* K2Pb2Si2O7 (P-3): GGA-PBE (remark: doubtful) hole effective mass (harmonic mean over directions) 2.639 m_e
* Al5P4As (Imm2): PBE+D3(BJ) hole effective mass (harmonic mean over directions) 0.446 m_e
* 24H-CdI2, isolated sheet, 2 ML: optB88-vdW hole effective mass (harmonic mean over directions) 0.694 m_e
* Hf2SSe3 (C2/m): PBE+D3(BJ) hole effective mass (harmonic mean over directions) 0.307 m_e